Simulation summary

Crystal; Case; Theory; Remark; Energy of the transition state relative to the gas-phase reactant [eV]
dissociation of adsorbed HCOOH into adsorbed COOH and H on Ir(111) at an EtCp precoverage of 1.2 nm⁻²; 1.61 nm² cell; rev-vdW-DF2; "this method missed its lab check on clean surfaces' barriers; any barrier to entering the layer is left out"; -0.06